| Formula | System | Functional | Remark | Activation barrier from the adsorbed reactant [eV] |
|---|---|---|---|---|
| reaction HI* → H* + I* on Al-terminated θ-CuAl2(001) precovered with 13.7 O per nm² | A = 1.46 nm² | optB88-vdW//rev-vdW-DF2 | the same calculation in rev-vdW-DF2 missed its lab check on clean surfaces' barriers; the surface itself rearranges; the layer rearranges into a lower form than its reference; an adsorbed state may be short-lived; the layer has a lower arrangement that the search missed; the barrier may be far too high, as the path may not begin at the reactant's lowest pose; the saddle has no imaginary mode on a rigid slab; counts from the reactant's rearranged layer; the top may be too high, as its layer is in a higher form than the reactant's; may include a further rebuilding of the surface; the saddle is mainly another motion than the bond's breaking; the reactant is unbound in this method, so this means little | 1.07 |